First-principles data

[LDA] D019 Ti3Al, tantalum substitutional on titanium (Ta_Ti), (0001)-oriented, in-plane biaxial strain of -2.25%, 1 of 18 sites doped (remark: doubtful: it includes the strain energy of another functional's geometry): substitutional energy = 0.20 eV
[PBEsol] In2AlAs2Sb (space group P3m1), silicon substitutional on aluminum (Si_Al), 1 out of 4: substitutional energy = 1.43 eV
[PBEsol] half-Heusler NbCoSb (space group F-43m), arsenic substitutional on antimony (As_Sb), 1 out of 8: substitutional energy = -0.47 eV
[SevenNet-l3i5+D3(BJ) (machine-learned potential)] MgZnO2 (space group R-3m), nitrogen substitutional on oxygen (N_O) (next to 3 Mg and 3 Zn), 1 out of 16: substitutional energy = 4.41 eV
[PBEsol] hcp Hf (space group P63/mmc), Zr substituting for Hf, 1 in 36: substitutional energy = 0.00 eV
[PET-MAD-S 1.6+D3(BJ) (machine-learned potential)] ScAlN2 (space group R-3m), Si substituting for Al, 1 in 7: substitutional energy = 1.61 eV
[PBE] ScAlTa2O8 (space group Imm2), phosphorus substitutional on oxygen (P_O) (site 1 of 4), 1 out of 24: substitutional energy = 8.38 eV
[PET-OMat-S (machine-learned potential)] Li5Al4 (space group P-3m1), zinc substitutional on aluminum (Zn_Al) (next to 4 Al and 10 Li), 1 out of 16: substitutional energy = -0.18 eV
[PBEsol] BaNa2S2 (space group P-3m1), P substituting for S, 1 in 12: substitutional energy = 3.45 eV
[PBE] tetragonal AgInS2, magnesium substitutional on silver (Mg_Ag), 1 out of 8: substitutional energy = -1.60 eV
[PBE] Sn2CGe (space group Cm), aluminum substitutional on tin (Al_Sn) (next to 1 C), 1 out of 18: substitutional energy = -0.85 eV
[PET-MAD-S 1.6 (machine-learned potential)] HfNbC2 (space group P4/mmm), tantalum substitutional on hafnium (Ta_Hf), 1 out of 8: substitutional energy = 0.64 eV
[MACE-MPA-0 (machine-learned potential)] Ir3In (space group Pm-3m), zinc substitutional on indium (Zn_In), 1 out of 8: substitutional energy = -0.18 eV
[r2SCAN+D3(BJ)] Ga4TeSe2S (space group P3m1), bromine substitutional on sulfur (Br_S), 1 out of 4 (remark: doubtful: it includes the strain energy of another functional's geometry): substitutional energy = 1.15 eV
[MACE-MPA-0 (machine-learned potential)] C15 HfFe2, platinum substitutional on iron (Pt_Fe), 1 out of 16: substitutional energy = -0.73 eV
[PBEsol] InRu (space group Pm-3m), Hf substituting for In, 1 in 16: substitutional energy = -2.35 eV